Simulation summary

We ran rev-vdW-DF2 on SiH3N(CH3)2 on (010)-oriented ScSi with a mixed Sc/Si terminating layer (crystal axes chosen so that c < a < b) (remark: some starts fell apart, so it may be short-lived) and found that its smallest bond length between N of the adsorbate and Sc of the surface is 2.43 Å, its shortest bond from adsorbate Si to surface Si is 2.33 Å, its smallest bond length between Si of the adsorbate and Sc of the surface is 3.05 Å, its smallest bond length between H of the adsorbate and Sc of the surface is 2.08 Å, its C–N bond distance in the adsorbate is 1.48 Å and its N–Si bond distance in the adsorbate is 1.86 Å.